Computed values

1. Cu₃Bi (space group Pmmn, no. 59): DFT (PBEsol) cell volume per atom 15.7 Å³ per atom
2. AgHg₂InSe₄ (space group Fmm2, no. 42): DFT (PBEsol) cell volume per atom 28.2 Å³ per atom
3. Nb₂MoSe₄Te₂ (space group P3m1, no. 156), -1% uniaxial strain along [1-100]: r2SCAN+rVV10 cell volume per atom 24.0 Å³ per atom
4. Ti3IrN (space group Pm-3m): DFT (PBEsol) cell volume per atom 13.2 Å³ per atom
5. PdAg₂O (space group Cmcm, no. 63): MACE-MPA-0 (machine-learned potential) cell volume per atom 15.5 Å³ per atom
6. PtNi4 (space group I4/mmm), no spin: DFT (PBEsol) cell volume per atom 11.4 Å³ per atom
7. Ti₃Co₂Si₃ (space group Cmcm, no. 63), -1.2% uniaxial strain along [010]: PET-OMat-S (machine-learned potential) cell volume per atom 13.6 Å³ per atom
8. Ca₃Zn₃Hg (space group Imm2, no. 44): r2SCAN meta-GGA cell volume per atom 25.1 Å³ per atom